Simulation summary

| crystal | space group | functional | average DOS within approximately ±0.2 eV of the Fermi level [states/eV per atom] |
|---|---|---|---|
| tetragonal Rh₅Ir₄ | I4/mmm, No. 139 | HSE06 | 0.790 |